First-principles data

r²SCAN+rVV10 run on K6ZnBi5 in Pmmn finished: magnetic moment per atom = 0.0 μB per atom
r²SCAN run on Cu₂ScTe₃ in C2/m, No. 12 finished: magnetic moment per atom = 0.0 μB per atom
r²SCAN+rVV10 run on KAgSe in P4/nmm finished: magnetic moment per atom = 0.0 μB per atom
r²SCAN+rVV10 run on zirconium tungstate in C2/c, No. 15 finished: magnetic moment per atom = 0.0 μB per atom
r²SCAN run on Hf₃SnO in Cmcm, No. 63 finished: magnetic moment per atom = 0.0 μB per atom
r²SCAN+rVV10 run on Li3Mg2Sn3 in Immm finished: magnetic moment per atom = 0.0 μB per atom
r²SCAN run on Cs₃MnBr₅ in I4/mcm, No. 140 (remark: the magnetic order is undecided) finished: magnetic moment per atom = 0.0 μB per atom
r²SCAN run on Mg₅SeS₄ in C2/m, No. 12 finished: magnetic moment per atom = 0.0 μB per atom